First-principles data

r2SCAN run on ScRuP (Pnma), hydrogen interstitial finished: interstitial hydrogen binding energy = -0.04 eV, ΔV on adding one H atom = 2.1 Å³, total magnetic moment of the cell with one extra H atom relative to the pristine cell = 0.00 μB